| Crystal | System | Method | Result |
|---|---|---|---|
| second transition state in the aqueous cleavage of the Ge-H bond of Ge(OH)3-H by HF2⁻ | 3 further explicit waters, etchant at 1 mol/L, associative path; at this point: Ge-H breaks and H transfer | B3LYP-D4/C-PCM | Ge-H distance (bond to the leaving group) 1.924 Å; magnitude of the imaginary frequency 644 cm-1 |
| gaseous GeH2(PMe3) | name: dihydrido(trimethylphosphine)germanium | ωB97X-D3(BJ) | Ge-H distance (center to ligand) 1.595 Å; Ge-P distance 2.353 Å; H-Ge-H angle 93 degrees; H-Ge-P angle 85 degrees |
| the gas-phase silylation GeH4 + SiH4 → GeH3SiH3 + H2 | - | ωB97X-D3(BJ) | Ge-H distance (reacting bond in the first reactant) 1.53 Å; Ge-H Mayer bond order (reacting bond in the first reactant) 0.96; Hirshfeld charge on the Ge in the first reactant 0.24 e; H-Si distance (reacting bond in the second reactant) 1.48 Å; H-Si Mayer bond order (reacting bond in the second reactant) 0.96 |
| transition state for gas-phase ligand exchange between GeH₄ and AlCl₃ to give GeH₃Cl and AlHCl₂ | on the singlet potential energy surface | ωB97X-D3(BJ) | Ge-H distance (breaking bond) 1.88 Å; Ge-H Mayer bond order (breaking bond) 0.37; Al-Cl distance (breaking bond) 2.21 Å; Al-Cl Mayer bond order (breaking bond) 0.79; Ge-Cl distance (forming bond) 2.50 Å; Ge-Cl Mayer bond order (forming bond) 0.46 |
| the intermediate in the aqueous oxidation of the Ge-H bond of Ge(GeH3)2F-H (a cluster model of germanium) by HO2⁻ | 3 further explicit waters, etchant at 1 mol/L, multistep oxidation; at this point: adduct | B3LYP-D4/C-PCM | Ge-H distance (bond to the leaving group) 1.542 Å; Ge-O distance (new bond) 2.023 Å; angle between the new bond and the bond to the leaving group 85 degrees |
| second transition state in the aqueous oxidation of the Ge-H bond of GeH(GeH3)F-H (a cluster model of germanium) by HO2⁻ | 3 further explicit waters, etchant at 1 mol/L, multistep oxidation; at this point: H-O forms, Ge-H breaks and O-O breaks | B3LYP-D4/C-PCM | Ge-H distance (bond to the leaving group) 1.701 Å; magnitude of the imaginary frequency 823 cm-1 |
| gaseous GeH3⁻ | singlet, anion of: germyl radical | ωB97X-D3(BJ) | Ge-H distance (center to ligand) 1.608 Å; H-Ge-H angle 94 degrees |
| the transition state in the aqueous cleavage of the Ge-H bond of GeH(SiH3)2-H (a cluster model of SiGe) by HF | 3 further explicit waters, etchant at 1 mol/L, direct path with no adduct; at this point: Ge-F forms, Ge-H breaks and 4 H transfers | B3LYP-D4/C-PCM | Ge-H distance (bond to the leaving group) 1.802 Å; magnitude of the imaginary frequency 1165 cm-1; Ge-F distance (forming bond) 2.096 Å; angle between the forming bond and the bond to the leaving group 175 degrees |